Simulation summary

RPBE//rev-vdW-DF2 gives NH3 adsorbed on Al/Cu-terminated η2-CuAl (001) (b < c < a axis convention) (remark: the same calculation in rev-vdW-DF2 missed its lab check on binding energies) an adsorption free energy in the harmonic approximation at 200 °C and 10 Pa of 0.40 eV, an adsorption free energy in the harmonic approximation at 300 °C and 10 Pa of 0.62 eV and an adsorption free energy in the harmonic approximation at 400 °C and 10 Pa of 0.84 eV.